With r²SCAN, we obtain for LuNa₃Cl₆ (R3, no. 146) a mh* (harmonic average over directions) of 1.526 m0.